DFT results

Task: estimate the r2SCAN meta-GGA result for NdPtGe2 (Immm).
Answer: volume 20.2 Å³/atom

Q: What does r2SCAN meta-GGA give for Al<sub>7</sub>Ag (Fmmm)?
A: The nearest neighbours (Al–Al) is 2.79 Å and the nearest neighbours (Ag–Al) is 2.83 Å.

Task: estimate the r2SCAN meta-GGA result for MgSeO<sub>4</sub> (magnesium selenate) (Pnma).
Answer: bulk modulus 66 GPa

Task: estimate the r2SCAN meta-GGA result for Au (gold) (R-3m).
Answer: bulk modulus 153 GPa
As measured, Au (fcc, Fm-3m) has a bulk modulus of 173 GPa.

Task: estimate the r2SCAN+U result for CsMnPO3F3 (P21).
Answer: distance to the next valence band of its spin 0.27 eV

Q: What does r2SCAN meta-GGA give for Ti<sub>4</sub>FeS<sub>8</sub> (C2/m)?
A: The mean spins with what they induce (Fe) is 2.39 μB.

Q: What does r2SCAN+rVV10 give for Ac<sub>3</sub>PbTe<sub>2</sub> (Immm)?
A: The energy of formation is -1.52 eV/atom.

Task: estimate the r2SCAN meta-GGA result for stannite InZn<sub>2</sub>CuS<sub>4</sub> (I-42m).
Answer: mean electron mass 0.18 m_e

Task: estimate the r2SCAN meta-GGA result for Ga<sub>3</sub>Mn<sub>2</sub>Ti<sub>3</sub> (P-62m).
Answer: states at the Fermi level per eV per atom of its element (Ti 3d) 0.57, states at the Fermi level per eV per atom of its element (Mn 3d) 0.26, states at the Fermi level per eV per atom of its element (Ga 4s) 0.019 and states at the Fermi level per eV per atom of its element (Ga 4p) 0.21

Q: What does r2SCAN meta-GGA give for ScMg (P4/nmm)?
A: The absorption of a small sphere in water (400 to 700 nm) is 17 μm²/μm³ and the absorption of a small sphere in water (700 to 1350 nm) is 4.8 μm²/μm³.

Task: estimate the r2SCAN meta-GGA result for ErAuAl (Pnma).
Answer: reflectance (450 nm) 46 %, reflectance (550 nm) 53 %, reflectance (633 nm) 58 % and reflectance (650 nm) 57 %

Task: estimate the r2SCAN meta-GGA result for In<sub>4</sub>IrRhBa<sub>2</sub> (Amm2).
Answer: field gradient Vzz (Rh) 8.20 ×10²¹ V/m² and field gradient's asymmetry (Rh) 0.18

Q: What does r2SCAN+rVV10 give for CsUTiSe5 (Pmma)?
A: The mean Bader charge (Cs) is 0.82 e, the mean Bader charge (U) is 1.94 e, the mean Bader charge (Ti) is 1.60 e and the mean Bader charge (Se) is -0.87 e.

Q: What does r2SCAN meta-GGA give for AmCu<sub>2</sub>Sr<sub>2</sub>TlO<sub>7</sub> (Pmm2)?
A: The nearest neighbours (Cu–O) is 1.92 Å, the nearest neighbours (Tl–O) is 2.10 Å, the nearest neighbours (Am–O) is 2.44 Å and the nearest neighbours (Sr–O) is 2.50 Å.

Task: estimate the r2SCAN meta-GGA result for VRh<sub>3</sub>Na<sub>4</sub>S<sub>8</sub> (R-3m).
Answer: energy above hull 21 meV/atom, cohesive energy 4.07 eV/atom and density 4.13 g/cm³

Q: What does r2SCAN+rVV10 give for MnYBaTe<sub>4</sub> (P2<sub>1</sub>/m)?
A: The mean Bader basin volume (Ba) is 28.5 Å³, the mean Bader basin volume (Y) is 17.1 Å³, the mean Bader basin volume (Mn) is 14.8 Å³ and the mean Bader basin volume (Te) is 41.7 Å³.